compound; symmetry; system; measured; theory; remark; result
Al3AuMg6; #186; -; -; DFT-PBEsol; -; net magnetic moment μ 0.00 Bohr magnetons per atom
Br5CaNa; #62; -; -; HSEsol; without LO-TO splitting; highest Γ-point phonon frequency 234 1/cm
BiTe2Tl; #160; temperature: 300, bands: hse06, carriers: holes, doping: 19; -; strained cells' levels (r²SCAN, without spin-orbit coupling); -; hole deformation potential Ξ_h 4.2 eV
Al6C9Hf5; #164; -; -; DFT-r2SCAN; -; volume 11.8 Å3/atom
Mg5Sb12Sn6Zn; #1; (310)-oriented surface; -; DFT-r2SCAN; -; γ_surf 0.49 J/m^2
GaGe2Ni3; #191; -; -; DFT-r2SCAN; -; volume 13.8 Å3/atom
F2OPb2; #137; -; -; a calculation of effective masses (r²SCAN on HSE06's structure, without spin-orbit coupling); -; "abs(E_c↑ − E_c↓) 0.00 eV; splitting between the lowest and next conduction bands at the conduction band minimum 0.61 eV; smallest separation ΔE_min to the next band for near-edge hole states 0.00 eV; effective hole mass m_h* along the direction of smallest mass 5.21 m0; highest hole effective mass in any crystal direction 8.05 m0; depth of the highest opposite-spin valence state below the valence band maximum 0.00 eV"
Zn2InPSe2; Imm2; -; -; r²SCAN+rVV10; -; "shear modulus G 30 GPa; elastic modulus (E) 79 GPa"
AgCo4Sc3; #229; -; -; DFT-r2SCAN; -; bulk modulus B 102 GPa
F5InOZn2; #31; -; -; r²SCAN+rVV10; -; "shear modulus G 37 GPa; elastic modulus (E) 99 GPa"
Hg2WO4; P21/c; (011) surface; -; DFT-r2SCAN; -; γ_surf 0.24 J/m^2
B8Hf3SnTi2; #187; -; -; DFT-r2SCAN; -; line resistivity at 8 nm linewidth and 300 K (square cross-section, r2SCAN) 27.1 μΩ-cm
Ba2O4Sb; #139; (110)-oriented surface; -; DFT-PBEsol; perhaps lowered by a distortion; γ_surf 0.21 J/m^2
GePo; #160; -; -; DFT-HSE06; without spin-orbit coupling; computed E_g 0.26 eV
CdCuScTe4Tl2; #12; -; -; perturbation theory (r²SCAN); -; high-frequency dielectric constant used as input to AMSET 10.8
HfIr6InB; P4/nmm; -; -; DFT-r2SCAN; -; formation enthalpy -0.56 eV per atom
SrZn2O3; Immm; -; -; DFT-r2SCAN; -; net magnetic moment μ 0.00 Bohr magnetons per atom
La2Sn2O7; Fd-3m; -; band gap 4.3 eV (pyrochlore), band gap 4.5 eV (pyrochlore); DFT-HSE06; -; "computed direct gap E_g^dir 4.40 eV; computed SOC-corrected band gap 4.38 eV"
Be3MgTe4; #31; carriers: holes; -; a thermal average over PBEsol's bands (fitted to HSE06's, with spin-orbit coupling); -; hole transport effective mass m*_σ from HSE06 bands 0.480 m0
Ag2HgSiTe4; #7; temperature: 600, bands: hse06, carriers: electrons, doping: 19; -; strained cells' stresses (r²SCAN); -; longitudinal elastic stiffness given to AMSET 62 GPa
BiRh6Sn5; #157; -; -; DFT-r2SCAN; -; volume 19.6 Å3/atom
ordered In0.5Al0.5S; #160; -; -; r²SCAN with independent particles and HSE06's gap; -; "polarization anisotropy of the absorption onset 0.59 eV; high-frequency dielectric constant ε_∞ in the independent-particle approximation 6.22; photovoltaic efficiency limit for an absorber thickness of 500 nm 4.7 %; linear absorption coefficient at a wavelength of 589 nm 0.00 per μm"
LaTiSbO6; P312; -; -; DFT-r2SCAN; -; formation enthalpy -2.84 eV per atom
BiLa3O2Se; #160; -; -; r²SCAN+rVV10; -; net magnetic moment μ 0.00 Bohr magnetons per atom